When the etch step (*Si)3Si(OH) + HF(g) → (*Si)2SiF(OH) + *SiH (HF breaking the Si-Si back bond) on H-Si(111) surface with each top Si atom singly terminated (1.15 nm² cell) is calculated with r2SCAN+rVV10 (remark: its k-points omit Γ, so the gap may be too wide), the highest occupied level of the slab (before the step, relative to vacuum) is -4.98 eV and the lowest unoccupied level of the slab (before the step, relative to vacuum) is -3.56 eV.
We ran r2SCAN+rVV10 on the etch step (*O)SiF3 + CF2(g) → SiF3-CF2-*O (CF2 inserting into the Si-O back bond; once the site has reacted with 2 HF) on α-cristobalite SiO₂(101) with a surface F concentration of 4.9 × 10¹⁴ atoms/cm² (1.63 nm² cell) and found that its highest occupied level of the slab (before the step, relative to vacuum) is -9.17 eV, its lowest unoccupied level of the slab (before the step, relative to vacuum) is -2.26 eV and its change in the cell's outward dipole (at the transition state, from the surface before the step) is 0.16 e Å.